Simulation summary

| Crystal | Symmetry | System | Method | Remark | Result |
|---|---|---|---|---|---|
| Si3N4 on polar-face Al0.25Ga0.75N | - | N atom (bonded to 4 Si at 1.73 to 1.93 Å; 5.0 Å from the defect's centre; 5.5 Å into the amorphous Si3N4 from the interface at the metal face (0001) of Al0.25Ga0.75N) at an N vacancy (charge +3; 3.7 Å into the amorphous Si3N4 from the interface at the N face (000-1) of Al0.25Ga0.75N) in a stack | HSE06 ΔSCF | atoms' shifts narrowly missed their lab check; one small model of the interface; includes a wider rearrangement of the stack; atoms move off their sites; a bond of the stack has broken; includes this model's interface dipole | N 1s BE shift (reference: mean line position inside defect-free Al0.25Ga0.75N) 2.97 eV |
| TiN(111)/orthorhombic Hf0.5Zr0.5O2/TiN(111) stack with 5.6 additional O atoms per nm² | - | N atom (bonded to 5 Ti at 1.96 to 2.11 Å; 2.2 Å from the defect's centre; 1.1 Å into the electrode from the electrode's outer plane that the polarization points towards) at a Ti vacancy (2.3 Å into the electrode from the electrode's outer plane that the polarization points towards) in a stack | r2SCAN ΔSCF | atoms' shifts narrowly missed their lab check; one small model of the interface; the oxide has a head-to-head domain wall | ΔE_B(N 1s) relative to the same atom in the defect-free system -0.62 eV |
| hydroxylated monoclinic HfO2(-111), with 2.3 terminal OH and 2.3 bridging OH per nm² | - | N atom (bonded to H and 2 C, and to Hf of the surface; donating an H bond to O) of intact adsorbed HNEtMe, coverage 0.76 per nm² | HSE06 ΔSCF on r2SCAN+rVV10 geometries | not checked against measurements | core-level N 1s binding-energy shift (relative to N bonded to H and 2 C in gaseous HNEtMe) -0.23 eV |
| Al2SiO5/GaN(0001) stack | - | N atom (bonded to 4 Ga at 1.90 to 2.00 Å; 2.3 Å from the defect's centre; 6.2 Å into the GaN from the interface at the N face (000-1) of GaN) at interstitial H (charge -1; 4.9 Å into the GaN from the interface at the N face (000-1) of GaN) in a stack | PBEsol ΔSCF on HSE06 geometries | atoms' shifts narrowly missed their lab check; one small model of the interface | ΔE_B(N 1s) relative to the same atom in the defect-free system -0.57 eV; initial-state term of ΔE_B(N 1s) relative to the same atom in the defect-free model -0.53 eV; N 1s chemical shift due to final-state effects, relative to the same atom in the defect-free system -0.04 eV |
| bare Cu(100) | - | N atom (in N2; bonded to N) of reacted N2O (split into N2 (on Cu) and O (on Cu)), coverage 0.99 per nm² | r2SCAN ΔSCF on r2SCAN+rVV10 geometries | not checked against measurements; other products may be lower | core-level N 1s binding-energy shift (relative to N bonded to N and O in gaseous N2O, after adding the adsorbate-free surface's work function) -8.34 eV; initial-state part of the N 1s shift (relative to N bonded to N and O in gaseous N2O, after adding the adsorbate-free surface's work function) -2.84 eV; final-state (screening) part of the N 1s shift (relative to N bonded to N and O in gaseous N2O, after adding the adsorbate-free surface's work function) -5.50 eV |
| monoclinic HfO2(010) between TiN(001) electrodes | - | N atom (bonded to 6 Ti at 2.08 to 2.20 Å; 3.0 Å from the defect's centre; 2.1 Å into the electrode from the electrode's outer plane) at an N vacancy (4.2 Å into the electrode from the electrode's outer plane) in a stack | r2SCAN ΔSCF | atoms' shifts narrowly missed their lab check; one small model of the interface; the stack has a lower, rebuilt form | ΔE_B(N 1s) relative to the same atom in the defect-free system 0.12 eV |
| bare RuAl(110) | - | N atom (bonded to 2 H and C, and to Ru of the surface) of intact adsorbed EtNH2, coverage 1.00 per nm² | r2SCAN ΔSCF on r2SCAN+rVV10 geometries | not checked against measurements | core-level N 1s binding-energy shift (relative to N bonded to 2 H and C in gaseous EtNH2, after adding the adsorbate-free surface's work function) -0.12 eV; initial-state part of the N 1s shift (relative to N bonded to 2 H and C in gaseous EtNH2, after adding the adsorbate-free surface's work function) 2.81 eV; final-state (screening) part of the N 1s shift (relative to N bonded to 2 H and C in gaseous EtNH2, after adding the adsorbate-free surface's work function) -2.93 eV |
| α-cristobalite SiO2(101) with 4.9 single silanols per nm² | - | N atom (in a molecule with no bond to the surface; bonded to 2 H and N; accepting an H bond from O) of intact adsorbed MeNHNH2, coverage 0.61 per nm² | HSE06 ΔSCF on r2SCAN+rVV10 geometries | not checked against measurements | core-level N 1s binding-energy shift (relative to N bonded to 2 H and N in gaseous MeNHNH2) 0.77 eV |
| OH-terminated m-ZrO2(-111) (4.5 bridging OH nm⁻²) | - | N atom (bonded to 3 Si, and to Zr of the surface) of intact adsorbed trisilylamine, coverage 0.75 per nm² | r2SCAN ΔSCF on r2SCAN+rVV10 geometries | not checked against measurements | ΔE_B(N 1s) relative to N bound to 3 Si in SiH3(NSi2H6)(g) -1.82 eV; N 1s binding-energy shift excluding final-state relaxation, relative to N coordinated to 3 Si in gaseous SiH3(NSi2H6) -0.27 eV; core-hole screening part of the N 1s CLS relative to N coordinated to 3 Si in an isolated SiH3(NSi2H6) molecule -1.55 eV |
| bare TiO2 rutile (110) surface | - | N atom (in C6H18HfN3; bonded to 2 C and Hf) of reacted Hf(NMe2)4 (split into C6H18HfN3 (on O and Ti) and C2H6N (on Ti)), coverage 0.87 per nm² | HSE06 ΔSCF on r2SCAN+rVV10 geometries | not checked against measurements; other products may be lower | N 1s XPS chemical shift vs. N bonded to 2 C and one Hf in gaseous tetrakis(dimethylamido)hafnium 0.85 eV |
| wurtzite aluminum nitride | P6_3mc | pair made of a substitutional Sc impurity at the Al site and a substitutional Ge impurity at the Al site, charge +1, atom: N with 1 Ge at 1.85 Å, 2 Al at 1.89 to 1.91 Å and 1 Sc at 2.08 Å, 1.8 Å from the defect | HSE06 ΔSCF on r2SCAN geometries | such values missed their lab check | N 1s BE shift vs. pristine crystal 0.88 eV |
| bare zinc-blende ZnS(110) | - | N atom (bonded to 2 C and Si, and to Zn of the surface) of intact adsorbed SiMe3(NMe2), coverage 0.82 per nm² | r2SCAN ΔSCF on r2SCAN+rVV10 geometries | not checked against measurements | XPS chemical shift of N 1s with respect to N bonded to 2 C and one Si in gaseous (dimethylamino)trimethylsilane 0.84 eV; N 1s XPS binding energy shift due to initial-state effects, relative to N attached to 2 C and Si in N-(trimethylsilyl)dimethylamine (TMSDMA) vapor 2.45 eV; final-state component of the N 1s CLS vs N bonded to 2 C and Si in Me3SiNMe2(g) -1.61 eV |
| gaseous trimethylamine (NMe3) | - | N atom (bonded to 3 C), isolated molecule | CCSD(T) with a fixed core hole on r2SCAN+rVV10 geometries | - | ΔE_B(N 1s) relative to N bound to 3 H in NH3(g) -0.80 eV |
| Si4O5N2 layer on the (001) surface of silicon | - | N atom (bonded to 1 B at 1.51 Å and 2 Si at 1.74 to 1.77 Å; bonded to the added B; 2.8 Å into the amorphous Si4O5N2 from the interface) at a Si dangling bond (backed by two N and one O) with B in place of the Si (charge 0; 4.0 Å into the amorphous Si4O5N2 from the interface) in a stack | PBEsol ΔSCF on HSE06 geometries | atoms' shifts narrowly missed their lab check; one small model of the interface | ΔE_B(N 1s) relative to the same atom in the defect-free system 0.23 eV; initial-state term of ΔE_B(N 1s) relative to the same atom in the defect-free model 0.14 eV; N 1s chemical shift due to final-state effects, relative to the same atom in the defect-free system 0.09 eV |
| Si3N4 on polar-face GaN | - | N atom (bonded to 1 H at 1.02 Å and 2 Si at 1.71 to 1.75 Å; 3.2 Å from the defect's centre; 2.2 Å into the amorphous Si3N4 from the interface at the N face (000-1) of GaN) at an N vacancy (charge +3; 5.3 Å into the amorphous Si3N4 from the interface at the N face (000-1) of GaN) in a stack | HSE06 ΔSCF | atoms' shifts narrowly missed their lab check; one small model of the interface; includes a wider rearrangement of the stack | ΔE_B(N 1s) relative to the same atom in the defect-free system 0.54 eV |
| NH/TiN(111) (1 ML, bulk-continuation N sites) | - | N atom (in C4H12NSi; bonded to 2 C and Si) of the adsorbed product of the step N-H* + SiH2(NEt2)2 → N-SiH2(NEt2)* + HNEt2, coverage 1.08 per nm² | PBEsol ΔSCF on r2SCAN+rVV10 geometries | not checked against measurements; an idealized termination; the product may have lower forms; the hole is probably overscreened in this small cell | core-level N 1s binding-energy shift (relative to N bonded to 2 C and Si in gaseous SiH2(NEt2)2, after adding the adsorbate-free surface's work function) -1.76 eV |
| amorphous Ta2O5 with 4.7 OH per nm² | - | N atom (in C4H13N2OTi; bonded to 2 C and Ti, and to Ta of the surface) of the adsorbed product of the step O-Ti(NMe2)3* + H2O → O-Ti(NMe2)2(OH)* + HNMe2 (earlier: Ti(NMe2)4 binds at O-H and loses NMe2 as HNMe2), coverage 0.79 per nm² | PBEsol ΔSCF on r2SCAN+rVV10 geometries | not checked against measurements; one small patch, and a learned potential made the glass; the surface is metastable, as it has a lower form; the product may have lower forms | N 1s binding energy shift relative to N bonded to 2 C and Ti in gas-phase TDMAT -0.28 eV |
| β-Si3N4(0001) with 6.0 OH and 6.0 NH per nm² | - | N atom (in C8H25N4Ti; bonded to H, 2 C and Ti; donating an H bond to O) of reacted Ti(NMe2)4 (turned into C8H25N4Ti (with H from the slab, on O)), coverage 0.67 per nm² | HSE06 ΔSCF on r2SCAN+rVV10 geometries | not checked against measurements; the surface is metastable, as it has a lower form; other products may be lower | N 1s binding energy shift relative to N bonded to 2 C and Ti in gas-phase TDMAT 2.82 eV |
| amorphous Al2O3 with 7.2 OH groups/nm² | - | N atom (bonded to 2 C and Hf, and to Al of the surface) of intact adsorbed Hf(NEtMe)4, coverage 0.45 per nm² | r2SCAN ΔSCF on r2SCAN+rVV10 geometries | not checked against measurements; one small patch, and a learned potential made the glass; the surface is metastable, as it has a lower form; at best metastable, as a reacted form is lower | XPS chemical shift of N 1s referenced to N bonded to 2 C and one Hf in TEMAHf vapor 0.53 eV; initial-state contribution to the N 1s core-level shift relative to N bonded to 2 C and Hf in gas-phase Hf(NEtMe)4 1.06 eV; ΔBE_final-state(N 1s) relative to N bonded to 2 C and Hf in TEMAHf(g) -0.53 eV |
| bare Cu2O (111) substrate | - | N atom (bonded to 2 C and Si, and to Cu of the surface) of intact adsorbed SiMe3(NMe2), coverage 0.81 per nm² | r2SCAN ΔSCF on r2SCAN+rVV10 geometries | not checked against measurements; another termination may be more stable; the surface is metastable, as it has a lower form | XPS chemical shift of N 1s with respect to N bonded to 2 C and one Si in gaseous (dimethylamino)trimethylsilane 1.14 eV; N 1s XPS binding energy shift due to initial-state effects, relative to N attached to 2 C and Si in N-(trimethylsilyl)dimethylamine (TMSDMA) vapor 2.98 eV; final-state component of the N 1s CLS vs N bonded to 2 C and Si in Me3SiNMe2(g) -1.84 eV |
| clean C54 TiSi2(001) surface | - | N atom (bonded to 2 C and Hf) of intact adsorbed HfCp(NMe2)3, coverage 0.64 per nm² | r2SCAN ΔSCF on r2SCAN+rVV10 geometries | not checked against measurements; the thin slab distorts; the surface is metastable, as it has a lower form; partly dissociated, with a bond stretched by over 18%; at best metastable, as a reacted form is lower; the hole is probably overscreened in this small cell; a charge-transfer final state, so the main line may lie higher | core-level N 1s binding-energy shift (relative to N bonded to 2 C and Hf in gaseous HfCp(NMe2)3, a mean over 3 such atoms, after adding the adsorbate-free surface's work function) -1.01 eV; final-state (screening) part of the N 1s shift (relative to N bonded to 2 C and Hf in gaseous HfCp(NMe2)3, a mean over 3 such atoms, after adding the adsorbate-free surface's work function) -1.68 eV |
| pseudomorphic Al0.25Ga0.75N on GaN(0001) | - | N atom (bonded to 1 Al at 1.89 Å and 3 Ga at 1.95 to 1.96 Å; 3.2 Å from the defect's centre; 1.0 Å into the Al0.25Ga0.75N from the interface at the Ga face (0001) of GaN) at an N vacancy (charge 0; spin moment 1 μB; 1.6 Å into the GaN from the interface at the Ga face (0001) of GaN) in a stack | r2SCAN ΔSCF on HSE06 geometries | atoms' shifts narrowly missed their lab check; one small model of the interface; the alloy is an ordered stand-in; the mean of any spin-split line | ΔE_B(N 1s) relative to the same atom in the defect-free system -0.21 eV |
| pristine Pt(111) | - | N atom (bonded to 3 Pt of the surface) of adsorbed atomic N, coverage 0.94 per nm² | RPBE ΔSCF on r2SCAN+rVV10 geometries | not checked against measurements | XPS chemical shift of N 1s vs. N bonded to 3 H in NH3(g) (adsorbate-free surface work function added) -2.47 eV |
| Si3N4 on Si(111) | - | N atom (bonded to 1 H at 1.02 Å and 2 Si at 1.67 to 1.72 Å; 5.7 Å from the defect's centre; 1.5 Å into the amorphous Si3N4 from the interface) at an N vacancy (charge -1; 1.2 Å into the amorphous Si3N4 from the interface) in a stack | r2SCAN ΔSCF on HSE06 geometries | atoms' shifts narrowly missed their lab check; one small model of the interface | N 1s core-electron binding energy shift (ΔCEBE), zeroed at the interior average of the amorphous Si3N4 film without the defect -0.13 eV |
| wurtzite GaN | P63mc | Pb on Ga's site, charge -1, atom: N with 3 Ga at 1.89 Å and 1 Pb at 2.41 Å, 2.4 Å from the defect | PBEsol ΔSCF on r2SCAN geometries | such values missed their lab check | N 1s BE shift vs. pristine crystal -1.47 eV |
| SiO2 on polar-face GaN | - | N atom (bonded to 3 Ga at 1.87 to 1.94 Å and 1 Ge at 2.03 Å; bonded to the added Ge; 1.6 Å into the GaN from the interface at the Ga face (0001) of GaN) at a Ga dangling bond (backed by three N) with Ge in place of the Ga (charge 0; 0.4 Å into the GaN from the interface at the Ga face (0001) of GaN) in a stack | HSE06 ΔSCF | atoms' shifts narrowly missed their lab check; one small model of the interface | N 1s BE shift (reference: mean line position inside defect-free GaN) -0.60 eV |
| SiO2 on polar-face Al0.25Ga0.75N | - | N atom (bonded to 1 H at 1.01 Å, 1 Al at 1.91 Å and 2 Ga at 1.97 Å; bonded to the added H; 6.1 Å into the Al0.25Ga0.75N from the interface at the N face (000-1) of Al0.25Ga0.75N) at interstitial H (charge +1; 5.1 Å into the Al0.25Ga0.75N from the interface at the N face (000-1) of Al0.25Ga0.75N) in a stack | PBEsol ΔSCF on HSE06 geometries | atoms' shifts narrowly missed their lab check; one small model of the interface | N 1s BE shift (reference: mean line position inside defect-free Al0.25Ga0.75N) 1.09 eV; N 1s binding energy shift due to initial-state effects, relative to the line averaged over the Al0.25Ga0.75N interior before the defect is introduced 0.70 eV; ΔE_B(N 1s), final-state component, referred to the average line inside the Al0.25Ga0.75N in the defect-free structure 0.39 eV |
| h-boron nitride | P6_3/mmc | pair made of a substitutional Si impurity at the B site and a substitutional O impurity at the N site, at the measured lattice, charge -2, atom: N with 2 B at 1.42 to 1.43 Å and 1 Si at 1.79 Å, 1.6 Å from the defect | PBEsol ΔSCF on r2SCAN geometries | such values missed their lab check | N 1s BE shift vs. pristine crystal -2.00 eV |